| Crystal | Symmetry | System | Functional | Remark | Formation energy relative to that of Si's most stable site (extreme Ru-rich limit, where a native defect costs no energy) [eV] | Formation energy relative to that of Si's most stable site (extreme Al-rich limit, where a native defect costs no energy) [eV] | Formation energy relative to that of Si's most stable site (chemical potentials midway between their two extremes) [eV] |
|---|---|---|---|---|---|---|---|
| cubic AlRu | Pm-3m | silicon incorporated on the aluminum sublattice (Si_Al) | RPBE | not checked against measurements | 0.00 | 0.00 | 0.00 |